First-principles data

Si (Fd-3m), in shear on (110) along [1-10], other stresses relaxed; DFT (PBEsol); true shear stress at a shear strain of 1.4%: 0.66 GPa; true shear stress at a shear strain of 3.5%: 1.64 GPa; true shear stress at a shear strain of 7%: 3.20 GPa; true shear stress at a shear strain of 10.5%: 4.56 GPa; true shear stress at a shear strain of 14%: 5.66 GPa; true shear stress at a shear strain of 17.5%: 6.46 GPa
AlN (P63mc), ordered alloy with P on 1 of 8 N sites, wurtzite structure, neutral Al8N7P cell of symmetry P3m1, in shear on (10-10) along [-12-10], other stresses relaxed; DFT (PBEsol); true shear stress at a shear strain of 17.5%: 11.5 GPa; true shear stress at a shear strain of 21%: 11.2 GPa
Ge (Fd-3m), under a constant hydrostatic pressure of 8 GPa, in shear on (111) along [11-2], other stresses relaxed, stress and strain counted from the hydrostatic state; r2SCAN meta-GGA; true shear stress at a shear strain of 1.4%: 0.69 GPa; true shear stress at a shear strain of 3.5%: 1.66 GPa; true shear stress at a shear strain of 7%: 3.10 GPa; true shear stress at a shear strain of 10.5%: 4.20 GPa; true shear stress at a shear strain of 14%: 4.94 GPa; true shear stress at a shear strain of 17.5%: 5.37 GPa